Q: What does r²SCAN+rVV10 give for ordered ZnTe₀.₅Se₀.₅ (P4̄m2, no. 115)?
A: The bulk modulus B0 is 59 GPa.

Q: What does r2SCAN meta-GGA give for Li₈TaO₆ (P1̄, no. 2)?
A: The cell volume per atom is 8.6 Å^3/atom.

Q: What does r2SCAN meta-GGA give for Mg₃TiO₄ (Pm3̄m, no. 221)?
A: The heat of formation is -2.75 eV atom⁻¹.

Q: What does r2SCAN meta-GGA give for Sn6SiO8 (F-43m)?
A: The density is 5.19 g/cm^3, the energy above the lowest-energy combination of other phases is 54 meV/atom and the cohesive energy of the solid is 4.80 eV atom⁻¹.